An isolated 1.14 nm thick (001) slab of tantalum phosphide (I41md, tetragonal) (asymmetric slab of 8 atomic layers, ordered F adlayer (9 atoms/nm²) on the Ta-terminated top surface, 300 K, transport along the lower-conductivity in-plane <100> direction) was studied in PBEsol + non-self-consistent spin-orbit coupling on rescaled r²SCAN geometries (remark: not checked against measurements; for the clean film: functionals differ widely on its moments), where its ballistic conductance normalized to the clean-film value in the same crystallographic direction equals 0.566. Within RPBE on rescaled r²SCAN geometries, a free-standing 1.3 nm thick (0001) film of TaN (P-6m2) (9 atomic layers, both faces Ta-terminated, with 6.7 Cl atoms/nm² adsorbed in an ordered layer on the top face, 300 K, current along [1-100]) (remark: not checked against measurements; a slightly lower magnetic state may exist; the adsorbed atoms are so close that they probably repel and overlap; for the clean film: functionals differ widely on its moments) is found to have a ballistic conductance normalized to the clean-film value in the same crystallographic direction of 0.551. Within RPBE on rescaled r²SCAN geometries, an isolated 0.71 nm thick (111) slab of scandium trialuminide (Pm-3m, cubic) (3-atomic-layer slab, ordered O adsorption on the top side at a coverage of 3.5 × 10¹⁴ atoms/cm², conduction along [1-21] at 300 K) (remark: not checked against measurements; for the clean film: very sensitive to the Fermi level) is found to have a ballistic conductance normalized to the clean-film value in the same crystallographic direction of 1.24. An isolated 2.95 nm thick (001) slab of niobium arsenide (I41md, tetragonal) (non-symmetric slab, 20 layers of atoms, niobium-terminated upper face decorated with ordered fluorine adatoms (8.3 nm⁻²), at 300 K, current parallel to the less resistive <100> axis in the film plane) was studied in r²SCAN (remark: not checked against measurements; for the clean film: magnetic here, unlike the bulk, perhaps spuriously), where its ballistic conductance normalized to the clean-film value in the same crystallographic direction equals 1.38.